## TiCl4 (P2/c)
vdW-DF-cx results
remark: doubtful: it includes the strain energy of another functional's geometry
E_form: -1.75 eV/atom

## ordered MoS0.75Se1.25 (No. 6)
GFN1-xTB (tight binding) results
remark: doubtful: it relaxed to a cell whose proportions differ from the given one's by over 8%
calculated largest spacing between adjacent energy levels near the Fermi level: 0.982 eV
calculated electronic gap between occupied and empty levels: 0.982 eV

## In2GaSb2As (No. 8)
PBE results
E_form: -0.17 eV/atom

## GeSb2Se2Te2 (No. 160)
HSE06 results
calculated minimum vertical band gap: 0.184 eV

## LiPt, thin (11-20)-oriented layer, about 8 Å thick, with Au for the outermost Li
HSE06 results
workfunction: 5.24 eV

## Hf3ZrTi2C3N3 (No. 157)
PET-OMAD-S (machine-learned potential) results
E_form: -1.28 eV/atom

## strontium zirconate (SrZrO3) (No. 62), (001) slab, 8.6 Å film
r2SCAN results
surface energy γ: 1.33 J/m^2

## Zr2NbCN2 (No. 44)
r2SCAN+rVV10 results
mean density of states in a window of roughly ±0.2 eV centred on E_F: 0.318 states/eV per atom

## LiAg2Ga (No. 225), Hg_Ga defect, 1 in 8
PET-OMAD-S (machine-learned potential) results
ΔE_sub: 0.31 eV

## TaMoCo4 (F-43m)
PBEsol results
unit-cell parameter a: 6.580 Å

## In4Sn (C2/m), (010) surface, 5.3 Å film
PBE results
mean density of states in a window of roughly ±0.2 eV centred on E_F: 0.518 states/eV per atom

## D022 NbGa3, (100) slab, 5.7 Å film
PBE results
workfunction: 4.19 eV

## 4H-SiC (P63mc), neutral C vacancy (site 2 of 2), 72-atom cell, Si-rich
PBEsol results
remark: doubtful
defect formation energy: 4.04 eV

## Pb2Sn4S3Se3 (Pm)
r2SCANh results
calculated largest spacing between adjacent energy levels near the Fermi level: 1.449 eV
calculated electronic gap between occupied and empty levels: 1.449 eV

## tetragonal CuZr2, (110) slab, 9.0 Å film
LDA results
workfunction: 4.17 eV

## CoAl5 (No. 10), neutral v_Al defect (next to 8 Al and 4 Co), 36-atom cell
PBEsol results
average nearest-neighbor outward relaxation at the defect site: -0.060 Å
maximum atomic displacement in the host lattice: 0.559 Å